formula	space group	expt.	theory	result
NaCuThTeS₂	Cmcm, #63	-	DFT (r2SCAN)	calculated density 5.29 g/cm3; E_hull (compound itself excluded from the hull) 36 meV/atom; energy of cohesion 4.62 eV per atom
SrMg2P2	P-3m1	-	DFT (r2SCAN)	calculated density 2.83 g/cm3; E_hull (compound itself excluded from the hull) -126 meV/atom; energy of cohesion 3.55 eV per atom
Sr₂MgIrO₆	Fm3̄m, #225	-	DFT (r2SCAN)	calculated density 6.60 g/cm3; E_hull (compound itself excluded from the hull) -69 meV/atom; energy of cohesion 5.26 eV per atom
KI	Fm3̄m, #225	density 3.13 g/cm³ (cubic, specific gravity), cohesive energy 2.7 eV per atom	r²SCAN+rVV10	calculated density 3.21 g/cm3; E_hull (compound itself excluded from the hull) -277 meV/atom; energy of cohesion 2.88 eV per atom
scheelite-type LiScF₄	-	-	DFT (r2SCAN)	calculated density 3.42 g/cm3; E_hull (compound itself excluded from the hull) -9 meV/atom; energy of cohesion 5.42 eV per atom
BaBr₂	Pca2₁, #29	BaBr2 (Pnma): density 4781 kg/m³ (297 K), cohesive energy 4.04 eV per atom (heats of formation)	DFT (r2SCAN)	calculated density 4.17 g/cm3; E_hull (compound itself excluded from the hull) 32 meV/atom; energy of cohesion 4.08 eV per atom
AgHgPS₄	Pc, #7	-	DFT (r2SCAN)	calculated density 4.67 g/cm3; E_hull (compound itself excluded from the hull) 10 meV/atom; energy of cohesion 2.91 eV per atom
Cs₆AuPb₈	R3̄, #148	-	DFT (r2SCAN)	calculated density 6.08 g/cm3; E_hull (compound itself excluded from the hull) 66 meV/atom; energy of cohesion 2.33 eV per atom; DOS at the Fermi level 0.66 per eV per atom